Simulation summary

Compound; Space group; System; Theory; Remark; Result
isolated B adatom on Mo(211); -; -; PBEsol; not checked against measurements; adsorption energy relative to the free atom (negative = bound) -6.748 eV
baddeleyite-type HfO2; -; substitutional Sc on the Hf site paired with substitutional C on the O site, q = 0, 3-coordinate O site, point group C1; RPBE at r2SCAN's lattice; -; C-O bond distance at the defect site 1.397 Å
amorphous phase of In-Ga-Zn-O with 4:1:1 cation stoichiometry; -; O atom (neighbours In at 2.13 Å (which has 6 O), In at 2.27 Å (6 O), In at 2.28 Å (6 O), In at 2.35 Å (6 O)), melt-quench model no. 5, without defects; LAK ΔSCF on r2SCAN geometries; "not checked against measurements; a learned potential made the glass"; O 1s core-level binding energy shift relative to the O average in the defect-free film 0.01 eV
reaction RuF5* + H* → RuF4* + HF* on Ru/Si-terminated CsCl-type RuSi(110) precovered with 10.3 H per nm²; -; surface cell area 0.97 nm²; harmonic transition-state theory on RPBE//rev-vdW-DF2; "the layer rearranges into a higher form than its reference, and a lower one may exist; it may split as it lands; an adsorbed state may be short-lived; the barrier may be far too high, as the path may not begin at the reactant's lowest pose; the surface itself rearranges; a lower path, on which other bonds change too, may exist; may be too fast, as any rise to the separated fragments isn't counted"; "log10 of the forward rate constant in s⁻¹ at 200 °C, per site at unit coverages -16.9; log10 of the forward rate constant in s⁻¹ at 300 °C, per site at unit coverages -11.9; log10 of the forward rate constant in s⁻¹ at 400 °C, per site at unit coverages -8.3"
H2O2 oxidation of the Si–H bond of the Si model cluster SiH(SiH3)F–H in water; -; stepwise oxidation mechanism, 3 additional explicit waters, etchant concentration 1 mol/L; ωB97M-V/C-PCM//B3LYP-D4; "this method missed its lab check; in ωB97M-V/SMD it lies below a neighboring minimum, so is no barrier from that side"; ΔG_TS1 referenced to the separate reactants (Si–O bond making and H transfer, T = 25 °C) 46.5 kJ mol⁻¹
amorphous phase of In-Ga-Zn-O with 1:3:6 cation stoichiometry; -; O atom (of those within 4 Å) whose 1s level changes most at an O vacancy (charge 0); r2SCAN; "such values missed their lab check; a learned potential made the glass; some sites may ionize in a larger cell; some sites include a lasting rearrangement of the glass"; "average absolute ¹⁷O quadrupole coupling constant C_Q for the 9 sites where O is bonded to 1 Ga and 3 Zn 2.98 MHz; mean ¹⁷O abs(C_Q), 5 sites bonded to 1 In, 1 Ga and 2 Zn 2.61 MHz; average absolute ¹⁷O quadrupole coupling constant C_Q for the 3 sites where O is bonded to 1 In and 3 Zn 3.39 MHz"
bare Ir(111) slab; -; "C atom (in C11H10Co2O5; bonded to O and Co; one of 3 alike) of the adsorbed product of the step CCTBA → CO* + C11H10Co2O5* (CCTBA dissociates at its Co-C bond), adsorption density 0.98 nm⁻²"; r2SCAN+rVV10; the product may have lower forms; "bond length d(C-O) 1.14 Å; bond length d(C-Co) 1.77 Å; z coordinate relative to the highest non-hydrogen atom of the slab without adsorbate 5.5 Å"
cubic Si; Fd-3m; Al_i at the undissociated 60° dislocation core, Burgers vector 1/2⟨110⟩, line along ⟨110⟩, glide plane (111), core structure: glide set, with a 5/7 ring and its core atoms paired along the line, one defect per 15.4 Å of line; r2SCAN; this method missed its lab check; "defect–dislocation binding energy at EF = EV + 0.21 eV, positive for attraction 1.38 eV; defect–dislocation binding energy at EF = EV + 0.34 eV, positive for attraction 1.38 eV"